Calculated properties

In2BP3 in No. 119, (1 0 0)-oriented surface, 5.6 Å thick film by MACE-MPA-0 (machine-learned potential) => surface energy γ 0.45 J/m2